Computed values

diffusion of host Ru atoms along the [1-210](20-21) STGB of HCP ruthenium / r2SCAN meta-GGA (remark: this method missed its lab check; may depend on the cell's width) / E_m^SIA along [10-1-4] for Ru: 2.16 eV